Simulation summary

r2SCAN+rVV10 run on wurtzite-phase GaN, (0001) film at 0% biaxial strain, single domain (remark: not checked against measurements) finished: e33 = 0.79 C/m², e31 = -0.44 C/m², e15 = -0.31 C/m², e31,f = -0.63 C/m²